Compound & System & Theory & Remark & Result \\
\hline
polar o-phase (Pca21) ZrO$_2$ (011) film with 12 layers of metal ions and vacuum on both sides & polar axis along c, 1×2 supercell, 1 O²⁻ transferred from the negative to the positive surface per 76 Å² & r2SCAN+rVV10 & not checked against measurements; the k-mesh can miss a band edge & IP of the P+ surface 5.79 eV; ionization energy (IE) at the face with negative polarization charge 5.88 eV; electron affinity (positive polarization face) 2.39 eV; depth of the conduction band minimum below the vacuum level of the negative polar face 2.47 eV; theoretical band gap (counting any surface states) 3.41 eV \\
a free-standing (-201) film of 6 cation layers cut from β (C2/m) Ga2O3 & indexed on a 12.2 × 3.0 × 5.8 Å cell, 2×1 cell, with 4 H2O taken up on each face per 45 Å² cell & one-shot HSE06 on r2SCAN+rVV10 orbitals and geometries & this method missed its lab check; some molecules are loosely bound and turn easily; sensitive to the arrangement of H; the k-mesh can miss a band edge & ionisation potential from the bulk valence band maximum averaged over the two faces 7.96 eV \\
free-standing ($\bar{1}$01) slab of monoclinic (P21/c) HfO$_2$ with 8 cation layers & each face with 1 O exchanged for NH per 35 Å² & r2SCAN+rVV10 & not checked against measurements; sensitive to the arrangement of H; the k-mesh can miss a band edge & ionisation energy I (mean of top and bottom faces) 5.64 eV; electron affinity χ (two-surface average) 1.75 eV; theoretical band gap (counting any surface states) 3.89 eV \\
free-standing (001) slab of monoclinic (P21/c) Hf$_{0.5}$Zr$_{0.5}$O$_2$ with 6 cation layers & Hf/Zr alternating plane by plane, ε$_{xx}$ = ε$_{yy}$ = +1.5%, unpassivated & one-shot HSE06 on r2SCAN+rVV10 orbitals and geometries & not checked against measurements; the k-mesh can miss a band edge & depth of the valence band maximum below the higher of the two surface vacuum levels 7.95 eV; IE (lower-E$_{vac}$ face) 7.87 eV; electron affinity of the surface with the higher vacuum level 2.85 eV; electron affinity (EA) on the lower-vacuum-level side 2.77 eV; theoretical band gap (counting any surface states) 5.10 eV \\
freestanding MgO thin film with (110) surfaces and 10 cation layers derived from the Fm-3m rocksalt structure & clean film held at -2% biaxial lattice strain & HSE06 on r2SCAN+rVV10 geometries & not checked against measurements; the k-mesh can miss a band edge & ionisation energy I (mean of top and bottom faces) 5.38 eV; electron affinity χ (two-surface average) 1.87 eV; theoretical band gap (counting any surface states) 3.51 eV \\
unsupported 4-cation-layer slab model of the rutile (P42/mnm) TiO$_2$ (110) surface & 2×1 cell, with 1 × (O replaced by 2 F) on each face per 38 Å² cell & one-shot HSE06 on r2SCAN+rVV10 orbitals and geometries & not checked against measurements; the k-mesh can miss a band edge & ionisation energy I (mean of top and bottom faces) 9.00 eV \\
a free-standing (100) film of 6 cation layers cut from rutile (P42/mnm) SnO2 & 2×1 cell, with 2 HF taken up on each face per 30 Å² cell & r2SCAN+rVV10 & not checked against measurements; sensitive to the arrangement of H; the k-mesh can miss a band edge & ionisation energy I (mean of top and bottom faces) 8.53 eV; electron affinity χ (two-surface average) 6.28 eV; theoretical band gap (counting any surface states) 2.25 eV \\
a free-standing (001) film of 6 cation layers cut from polar orthorhombic (Pca21) HfO2 & polar axis c, 1×2 cell, with 2 × (OH⁻ added on the positive face and H⁺ added on the negative face), doped with 1 Y for Hf and 1 interstitial H per 52 Å² cell, dopants in the outermost cation layer at the polarization's positive face & one-shot HSE06 on r2SCAN+rVV10 orbitals and geometries & not checked against measurements; sensitive to the arrangement of H; the k-mesh can miss a band edge & IP of the P+ surface 7.04 eV; ionization energy (IE) at the face with negative polarization charge 6.52 eV; electron affinity (positive polarization face) 1.84 eV; depth of the conduction band minimum below the vacuum level of the negative polar face 1.32 eV; theoretical band gap (counting any surface states) 5.19 eV \\
isolated ZnO(11$\bar{2}$0) slab of 10 cation planes built from the P6_3mc wurtzite phase & in-plane lattice: relaxed, reference area: as cut, surfaces: bare & one-shot HSE06 on r2SCAN+rVV10 orbitals and geometries & this method missed its lab check; the k-mesh can miss a band edge & ionisation potential from the bulk valence band maximum averaged over the two faces 7.31 eV \\
free-standing Hf$_{0.5}$Zr$_{0.5}$O$_2$ slab (parent phase: tetragonal P42/nmc, orientation: (101), cation layers: 6) & indexed on a 3.6 × 3.6 × 5.2 Å cell, Hf and Zr in alternate planes, bare, doped with 1 Si for Hf per 45 Å² cell, dopants in the middle layers & r2SCAN+rVV10 & not checked against measurements; the k-mesh can miss a band edge & depth of the valence band maximum below the higher of the two surface vacuum levels 7.17 eV; IE (lower-E$_{vac}$ face) 7.07 eV; electron affinity of the surface with the higher vacuum level 3.08 eV; electron affinity (EA) on the lower-vacuum-level side 2.98 eV; theoretical band gap (counting any surface states) 4.10 eV \\